{"compound": "Cu2ZnI4", "space_group": "P-42m, no. 111", "method": "GFN1-xTB (tight binding)", "hole effective mass (harmonic mean over directions) [mₑ]": 1.044, "Hill-averaged shear modulus GH [GPa]": 12.42, "VRH Young's modulus [GPa]": 31.90, "C11 [GPa]": 34.62, "C12 [GPa]": 18.90, "C13 [GPa]": 19.38}
{"compound": "HfZrCSb", "space_group": "P-6m2, no. 187", "method": "DFT-r2SCAN", "calculated VBM–CBM gap [eV]": 0.00}